Calculated properties

Formula & Symmetry & Functional & Result \\
\hline
Sm3AuO6 & P-1 & DFT (r2SCAN) & electron effective mass m$_e$* (6° off the b-axis) 0.89 m0; effective electron mass at 7° to the a direction 2.7 m0; electron effective mass at 2° from c* 34 m0 \\
BaTiTe3 & P63/mmc & r2SCAN+rVV10 & calculated E$_g$ 0.00 eV \\